First-principles data

Q: What does PET-OMat-S (machine-learned potential) give for orthorhombic Pd6Al5 [Immm, no. 71] (remark: without LO-TO splitting)?
A: The highest-frequency Γ mode without LO–TO splitting is 324 cm-1.